DFT results

Compound; System; Functional; Remark; ¹⁷O QCC (C_Q) [MHz]
amorphous InGaZnO4 (cooled at 3 K/ps); O atom (bonded to 3 In and 1 Zn at 1.95 to 2.21 Å), defect-free, quenched sample 5; HSE06 on r²SCAN geometries; "such values missed their lab check; a learned potential made the glass"; -1.87